Computed values

We ran TM on ordered Ge1.5Si15.5Ga (Fmm2) (middle pair) and found that its computed energy gap between occupied and unoccupied states is 0.000 eV.
We ran AM05 on GaMg3 (Pm-3m) and found that its mean density of states in a window of roughly ±0.4 eV centred on EF is 0.415 states/eV per atom.
When tungsten on the titanium site (site 2 of 2) in Ti3NbGe8 (C222) (1 in 6) is calculated with r2SCAN, the cell parameter a is 8.642 Å, the lattice constant b is 8.768 Å, the c-axis length is 5.012 Å, the average distance from the impurity site to the 10 nearest atoms is 2.780 Å and the atomic volume change ΔΩ/Ω0 is -0.425 %.
We ran r2SCAN on the (100) surface of TiTa (P4/nmm) (14.7 Å film) and found that its computed energy gap is 0.0 eV.
We ran r2SCAN on the (11-20) surface of Ag4Al3 (R-3m) (4.3 Å film) and found that its computed energy gap is 0.0 eV.
We ran r2SCAN on Ti4RuAg (P4/mmm) and found that its formation energy is -0.3 eV per atom.
When a (101) thin film of Zr4GaSi (about 8 Å thick (on the ordered crystal's own axes), with Al for the outermost Ga) is calculated with PBEsol, the average distance from each atom to its closest neighbor is 2.735 Å, the thickness between the outermost atoms is 6.718 Å and the nearest-neighbor distance between a substituted site and the rest of the film is 2.735 Å.
When Ti6CuSe2 (P-62m) is calculated with r²SCAN+SOC, the mean density of states in a window of roughly ±0.4 eV centred on EF is 0.666 states/eV per atom.